formula	symmetry	case	theory	result
Al2CuLiSe4	#121	-	SCAN+rVV10	CBM effective mass 0.21 mₑ
AgAu5	#123	Cu substituting for Ag, 1 out of 4	DFT-r2SCAN	DOS near EF (about ±0.4 eV) 0.280 states/eV per atom